At the HSE06 level, neutral Ti on the Ge site (Ti_{Ge}) in hexagonal titanium platinum germanide (Ti6PtGe2) (space group P-62m) (relative to the pure elements, supercell of 27 atoms) (remark: doubtful: it includes the strain energy of another functional's geometry) shows a formation energy of 2.30 eV.
According to HSE06, substitutional Al on the B site (Al_{B}) in monoclinic SrB2F8 (space group C2/m) (1 in every 8 substituted) (remark: doubtful: it includes the strain energy of another functional's geometry) has a substitution energy of -1.94 eV.
According to PBEsol, the (100) surface of monoclinic Y4CoAg intermetallic (space group C2/c) (8.1 Å slab) (remark: doubtful: the cells may differ in a second way, such as a distortion that only some of them made, so their differences needn't come from the stated change) has a distance between the film's outermost nuclei of 6.406 Å.
According to HISS+SOC, tetragonal La2Hf2O5Se2 (space group I4/mmm) has a calculated band gap of 2.97 eV.
According to LDA, triclinic barium strontium aluminum oxide (BaSrAl4O8) (space group P1) (remark: doubtful: it includes the strain energy of another functional's geometry) has a formation energy of -3.32 eV per atom.
According to LDA, Ag3InTiSe4 (space group P-43m) has a formation energy of -0.34 eV per atom.
At the r2SCAN level, Mo substituting for V in TaV2Ge6 (space group C222) (1 in 8) shows a lattice constant a of 4.878 Å, a lattice constant b of 8.386 Å, a lattice constant c of 6.629 Å, a mean distance from the doped site to its 10 nearest neighbours of 2.743 Å and a change in volume per atom of 0.360 %.
At the rMS-RPBEl level, the (10-10) surface of hexagonal HfZr2 intermetallic (space group P6/mmm) (4.3 Å slab) shows a work function of 3.24 eV.
According to r2SCAN, tetragonal ZnInGa intermetallic (space group P4/nmm) has a lattice constant a of 4.097 Å, a lattice constant c of 7.023 Å, a density of 7.040 g/cm³, a mean distance to the nearest neighbour of 2.695 Å and a mean distance from In to its 5 nearest neighbours of 2.969 Å.
At the r²SCAN+SOC level, TlHfS2F (space group P21/m) (remark: doubtful: it includes the strain energy of another functional's geometry) shows a formation energy of -1.96 eV per atom.
According to r2SCAN, a neutral Pt-on-Ir antisite in Sr6IrPt (space group P-31c) (32-atom cell, from the pure elements) has a formation energy of -1.50 eV.
At the HSE06 level, substitutional Zn on the Co site (Zn_{Co}) in tetragonal Y2CoNiB2N2 (space group P-4m2) (1 in every 4 substituted) shows a density of states within about 0.4 eV of the Fermi level of 0.260 states/eV per atom.
At the r2SCAN level, tetragonal Zn5SeTe4(100) surface (space group I-4m2) (6.4 Å slab) shows an electron affinity of 3.56 eV.
According to HSEsol, substitutional Pt on the Ir site (Pt_{Ir}) in rhombohedral SrIr2Zn intermetallic (space group R-3m) (1 in every 16 substituted) has a density of states within about 0.4 eV of the Fermi level of 0.428 states/eV per atom.
At the PET-OMAD-S (machine-learned potential) level, orthorhombic PtPd4Ag2Au2 intermetallic (space group Immm) shows a volume of 15.5 Å³ per atom.
At the r2SCAN level, B substituting for As in Cu3AsS4 (space group Pmn21) (1 in 4) shows a lattice constant a of 7.259 Å, a lattice constant b of 6.327 Å, a lattice constant c of 6.078 Å, a mean distance from the doped site to its 4 nearest neighbours of 1.955 Å and a change in volume per atom of -3.590 %.
At the r2SCAN level, monoclinic BaYBSe4 (space group P2_1/m) shows a lattice constant a of 6.472 Å, a lattice constant b of 6.723 Å and a lattice constant c of 8.622 Å.
At the HSE06 level, orthorhombic barium mercury arsenide (Ba2HgAs2) (space group Cmc2_1) shows a calculated band gap of 0.63 eV.
At the rMS-RPBEl level, the (010) surface of monoclinic silver cadmium gallium telluride (AgCdGaTe3) (space group Cm) (8.9 Å slab) shows an ionization energy of 5.06 eV.
At the r2SCAN level, monoclinic iridium cobalt germanide (Ir2CoGe4) (space group C2/m) shows a lattice constant a of 11.83 Å, a lattice constant b of 3.475 Å, a lattice constant c of 6.164 Å, a density of 10.68 g/cm³, a mean distance to the nearest neighbour of 2.369 Å and a β of the conventional cell of 115.7 °.
At the HSE06+D3(BJ) level, monoclinic Zr2Pt4S6AsSe5 (space group Cm) (short dopant–dopant distance) shows a density of states within about 0.4 eV of the Fermi level of 0.126 states/eV per atom.
According to LDA, the (110) surface of LiTaCoAl (space group F-43m) (16.6 Å film) has a calculated band gap of 0.00 eV.
According to rVV10, substitutional O on the F site (O_{F}) (site 3 of 3) in monoclinic VB2F8 (space group C2/m) (dopant: O, 12.5%) has a net spin moment of the cell of 2 μB and a largest spin moment on one atom of 1.541 μB.
At the r2SCAN level, a neutral Te vacancy (V_{Te}) (site 3 of 3) in rhombohedral Mg2Cd2SeTe3 (space group R3m) (relative to the pure elements, supercell of 32 atoms) shows a formation energy of 3.00 eV.
At the PBEsol level, the neutral Mn self-interstitial (Mn_{i}) in hexagonal titanium manganese gallium carbide (TiMnGaC) (space group P6_3mc) (supercell size: 32 atoms) shows a largest shift of a host atom of 1.744 Å.
At the PBEsol level, the (100) surface of tetragonal zirconium vanadium boride (ZrV2B2) (space group I4/mmm) (10.2 Å slab) shows a surface energy of 3.33 J/m².
According to r2SCAN, a (0001) slab of NbRu3 intermetallic (approximately 9 Å thick) has a density of states within about 0.2 eV of the Fermi level of 0.933 states/eV per atom.
At the vdW-DF3-opt2 level, monoclinic NbTeS (space group P2/m) shows a density of states within about 0.4 eV of the Fermi level of 0.554 states/eV per atom.
At the PBEsol level, Pb4SeTe3 (space group Pmmm) shows a calculated widest gap near the Fermi level of 0.219 eV and a calculated gap between filled and empty levels of 0.219 eV.
At the HISS level, a sheet of CoO8Cl2 (space group R-3) (1 layer) shows a hole mass (harmonic mean over directions) of 3.289 m_e and a largest spin moment on one atom of 2.739 μB.
At the N12 level, substitutional Cl on the Se site (Cl_{Se}) (site 1 of 6) in triclinic Cs2ZnP2Se6 (space group P-1) (1 in every 24 substituted) shows a net spin moment of the cell of 1.008 μB and a largest spin moment on one atom of 0.182 μB.
According to PBEsol, substitutional Cu on the Nb site (Cu_{Nb}) in rock-salt niobium carbide (1 in every 16 substituted) has a density of states within about 0.4 eV of the Fermi level of 0.409 states/eV per atom.